DFT (r2SCAN) run on M-LiTa₃O₈ finished: shear modulus = 69 GPa, Young's modulus = 174 GPa
DFT (r2SCAN) run on CaCu5-type YNi₅ finished: shear modulus = 79 GPa, Young's modulus = 204 GPa
r2SCAN+U run on TiV2O6 in P42/mnm finished: shear modulus = 125 GPa, Young's modulus = 322 GPa
DFT (r2SCAN) run on ordered ZnSe₀.₂₅S₀.₇₅ in I4̄2m finished: shear modulus = 34 GPa, Young's modulus = 89 GPa
r2SCAN+rVV10 run on barium nickel germanide (BaNiGe) in Pnma finished: shear modulus = 23 GPa, Young's modulus = 60 GPa
DFT (r2SCAN) run on SrGeO3 in R-3 finished: shear modulus = 56 GPa, Young's modulus = 149 GPa
DFT (r2SCAN) run on BaAg₂SiS₄ in I222 finished: shear modulus = 18 GPa, Young's modulus = 49 GPa
DFT (PBEsol) run on zirconium sulfide (Zr₃S) in Cmcm finished: shear modulus = 58 GPa, Young's modulus = 151 GPa
DFT (r2SCAN) run on GdVO4 in I41/amd finished: shear modulus = 49 GPa, Young's modulus = 130 GPa
DFT (r2SCAN) run on manganese rhodium sulfide (Mn₄RhS₈) in C2/m finished: shear modulus = 39 GPa, Young's modulus = 97 GPa
r2SCAN+rVV10 run on perovskite YVO₃ in Pnma finished: shear modulus = 93 GPa, Young's modulus = 242 GPa
r2SCAN+U run on potassium chromium oxide (K₂Cr₄O₁₃) in Pc finished: shear modulus = 8 GPa, Young's modulus = 21 GPa
r2SCAN+rVV10 run on AgGeSiP3 in Cm finished: shear modulus = 41 GPa, Young's modulus = 107 GPa
DFT (r2SCAN) run on ZrW2 in Fd-3m finished: shear modulus = 92 GPa, Young's modulus = 243 GPa
DFT (r2SCAN) run on barium thorium zirconium oxide (Ba₂ThZrO₆) in C2/m finished: shear modulus = 55 GPa, Young's modulus = 146 GPa
DFT (r2SCAN) run on scandium cobalt phosphide (Sc₂CoP) in Amm2 finished: shear modulus = 69 GPa, Young's modulus = 170 GPa
r2SCAN+rVV10 run on barium hafnium oxide (Ba₂HfO₄) in I4/mmm finished: shear modulus = 63 GPa, Young's modulus = 162 GPa
DFT (r2SCAN) run on Mn₅Fe₅Ga₂ intermetallic in C2/m finished: shear modulus = 55 GPa, Young's modulus = 144 GPa
r2SCAN+rVV10 run on hafnium zirconium antimonide (HfZr₂Sb₄) in I4̄2d finished: shear modulus = 46 GPa, Young's modulus = 120 GPa
r2SCAN+rVV10 run on AgAl₃Sb₂Te₂ in P4̄m2 finished: shear modulus = 22 GPa, Young's modulus = 58 GPa
DFT (r2SCAN) run on Sc3Se2S2 in C2/m finished: shear modulus = 47 GPa, Young's modulus = 114 GPa
r2SCAN+rVV10 run on yttrium indium oxide (Y₃InO₆) in Ia3̄ finished: shear modulus = 60 GPa, Young's modulus = 159 GPa
r2SCAN+rVV10 run on Magnéli phase V₅O₉ in P1̄ finished: shear modulus = 98 GPa, Young's modulus = 255 GPa
r2SCAN+rVV10 run on hafnium tin oxide (HfSnO₄) in P2/c finished: shear modulus = 87 GPa, Young's modulus = 228 GPa